Computed values

With GGA-PBEsol, we obtain for a Sn-on-Sb substitution (site 3 of 3) in Al2As3In4Sb3 in P3m1, trigonal (substituted fraction x = 1/9) a theoretical highest occupied to lowest unoccupied eigenvalue gap of 0.000 eV.